DFT results

K in Im-3m; DFT (PBEsol); density of states within about 0.2 eV of the Fermi energy 0.728 states/eV per atom; mean carrier speed at the Fermi energy 8.465 10⁵ m/s; G_Hill 1.36 GPa; Hill-averaged Young's modulus 3.65 GPa; C11 4.30 GPa; C12 3.51 GPa; vs measured: shear modulus 1.3 GPa (bcc), Young's modulus 3.54 GPa (bcc, 90 K), C11 3.7 GPa (bcc, single crystal, 298 K), C12 3.2 GPa (single crystal)
C4NbTa2V in Pmm2, uniaxial strain ∥ [100]: -2.25%; r2SCAN meta-GGA (remark: doubtful: the average over energy may be far from the value at the Fermi level itself, and can even change the other way); density of states within about 0.2 eV of the Fermi energy 0.391 states/eV per atom
AuPdSn8 in C222, uniaxial strain ∥ [010]: +0.8%; DFT (PBE); density of states within about 0.2 eV of the Fermi energy 0.382 states/eV per atom
NaSn2As2 in R-3m, +1.2% uniaxial strain along [1-100]; PW91; density of states within about 0.2 eV of the Fermi energy 0.310 states/eV per atom; total energy per atom referenced to zero strain 0.329 meV/atom; applied uniaxial stress (σ > 0 for tension) 0.328 GPa
CoPdSn4 in P4/mmm, using the CoNiSn4 cell parameters; DFT (PBE); density of states within about 0.2 eV of the Fermi energy 0.362 states/eV per atom
AuIn2 in I4/mmm; DFT (PBE); density of states within about 0.2 eV of the Fermi energy 0.399 states/eV per atom; mean carrier speed at the Fermi energy 11.91 10⁵ m/s
SnTe4W in P3m1; LAK; density of states within about 0.2 eV of the Fermi energy 0.529 states/eV per atom
Co3Pd2RuSi3 in Amm2, +1.5% shear, axes [001] and [100]; r2SCAN meta-GGA; density of states within about 0.2 eV of the Fermi energy 0.469 states/eV per atom; spin polarization near the Fermi level -18.68 %; highest spin moment of any atom 1.411 Bohr magnetons
IrO4Ru in Cmmm, (100)-plane biaxial strain: -2.25%; DFT-LDA; density of states within about 0.2 eV of the Fermi energy 0.471 states/eV per atom
Fe2LiNaP2 in P4mm, (001)-plane biaxial strain: +0.5%; DFT (PBEsol); density of states within about 0.2 eV of the Fermi energy 0.441 states/eV per atom; total energy per atom referenced to zero strain 0.389 meV/atom; direction-averaged in-plane stress σip (positive for tension) 0.887 GPa
Cu2Zn3O5 in R3m, on the lattice of Cd2Zn3O5; DFT-LDA; density of states within about 0.2 eV of the Fermi energy 0.615 states/eV per atom; highest spin moment of any atom 0.002 Bohr magnetons
CIY, two-dimensional (2D) nanosheet; rSCAN; density of states within about 0.2 eV of the Fermi energy 0.314 states/eV per atom